## amorphous InGaZnO4 quenched at 270 K/ps, O atom (bonded to 2 Ga and 1 Zn; 2.90 Å from the defect) at an O vacancy (charge +2; the missing O was bonded to 1 In, 1 Ga and 2 Zn; nearest metals In at 2.2 Å, Ga at 2.4 Å, Zn at 2.4 Å, Zn at 2.5 Å and In at 3.6 Å)
DFT (r2SCAN) results
remark: such values missed their lab check; a learned potential made the glass
quadrupole coupling C_Q of ¹⁷O: 5.20 MHz
field-gradient asymmetry η: 0.83